Calculated properties

HgNb2O6 (space group Pbcn) | r²SCAN | atomic volume 12.8 A^3/atom
orthorhombic Sr2Mn2O5(130) (space group No. 55) | r²SCAN | r²SCAN adsorption energy E_ads of molecularly adsorbed CH4 -0.20 eV
Nb3Si (space group I-4), (110) surface | r²SCAN | O adsorption energy (r2SCAN) -2.374 eV
trigonal KBa2Pd (space group No. 164) | r²SCAN+rVV10 | mass per unit volume 3.36 g/cc | energy above the convex hull of competing phases 12 meV per atom | cohesive energy per atom 2.75 eV atom⁻¹ | N(E_F) 0.56 per eV per atom
trigonal Pb2Bi2Se5 (space group No. 164) | HSE | calculated E_g^dir 0.92 eV | calculated SOC-corrected band gap 0.28 eV
TaMnPt2 (space group I4/mmm), (112) surface | RPBE | H adsorption energy (RPBE) -0.45 eV
trigonal CaGe4O9 (space group No. 150), carriers: electrons | HSE | HSE06 electron effective mass along the lightest direction 0.37 m₀ | largest principal electron effective mass (HSE06) 0.40 m₀ | assured HSE06 electron DOS effective mass 0.38 m₀ | n-type Fermi surface complexity factor N_v*K* from HSE06 1 | assured electron complexity factor (HSE06) 1 | smallest HSE06 direct gap between the first and second conduction bands near the band edge 1.77 eV
hexagonal Sc4SnN3(0001) (space group No. 194) | r²SCAN | E_surf 1.99 J/m2
orthorhombic ScTi3N4(201) (space group No. 65), slab: large | BEEF-vdW, on RPBE's structures | H adsorption energy (BEEF-vdW) 0.34 eV | N adsorption energy (BEEF-vdW) 1.10 eV | difference in adsorption energies ΔE_ads(H) − ΔE_ads(N) at the BEEF-vdW level -0.758 eV
tetragonal Nb4CuSi (space group No. 124) | r²SCAN | E_form -0.28 eV atom⁻¹
triclinic YWO4Br(010) (space group No. 2) | r²SCAN (remark: about 0.5 eV less on a face of like energy) | electron affinity (semilocal DFT) 3.61 eV | semilocal ionisation potential IP = E_vac − E_V 6.70 eV
monoclinic Ni(C2H3N)2Br2·4H2O (space group No. 14) | r²SCAN+rVV10, with faces that a learned potential relaxed and DFT didn't | 5 nm particle formation energy from slabs optimized with a machine learning potential rather than DFT -0.554 eV atom⁻¹